Simulation summary

## WMo3 in Pm-3n, #223, neutral H at an interstitial site (H_{i}), 32-atom cell, W-rich
PET-MAD-S 1.6 (machine-learned potential) results
formation enthalpy: 0.43 eV

## Hf3Ta4C7 in P1, #1, neutral C vacancy defect (VC) (site 5 of 7), 42-atom cell, from the pure elements
r2SCAN results
formation enthalpy: 1.54 eV

## Ga6P3AsSb2 in P3m1, #156, neutral Sb vacancy defect (VSb) (site 2 of 2), 36-atom cell, from the pure elements
PBEsol+D3(BJ) results
remark: doubtful: it includes the strain energy of another functional's geometry
formation enthalpy: 2.03 eV

## In3Al3As2Sb4 in Cm, #8, neutral Al vacancy defect (VAl) (next to 1 As and 3 Sb), 36-atom cell, from the pure elements
vdW-DF2 results
remark: doubtful: it includes the strain energy of another functional's geometry
formation enthalpy: 0.46 eV

## Mo4Cr3 in P6/mmm, neutral Cr vacancy, 28-atom cell, Cr-rich
r2SCAN results
formation enthalpy: 2.44 eV

## Bi2Sb2S3Se3, neutral Se vacancy defect (VSe) (next to 3 Bi and 2 Sb) in a sheet, 30-atom cell, from the pure elements
r2SCAN results
formation enthalpy: 1.32 eV

## Mo6IrCu in Pm-3, #200, neutral Ir vacancy defect (VIr), 32-atom cell, from the pure elements
r2SCAN results
formation enthalpy: 3.45 eV

## Si4Ge3Sn in Cmm2, neutral Si vacancy (next to 2 Ge and 2 Si), 32-atom cell, from the pure elements
PBEsol results
formation enthalpy: 2.32 eV

## Sc3Zr3MnAs2 in P31m, neutral Mn-on-Sc antisite, 27-atom cell, from the pure elements
PET-OMat-S (machine-learned potential) results
formation enthalpy: 1.75 eV

## Sr2Rh3PdGe4 in P-4m2, neutral H interstitial, 30-atom cell, from the pure elements
PBEsol results
formation enthalpy: 0.07 eV

## Hf3Zr2CN4 in R3m, neutral Zr vacancy (site 1 of 2), 30-atom cell, from the pure elements
PBEsol results
formation enthalpy: 3.32 eV

## Sc4SiAsS2 in P2/m, #10, neutral Si vacancy defect (VSi), 32-atom cell, from the pure elements
r2SCAN results
formation enthalpy: 1.82 eV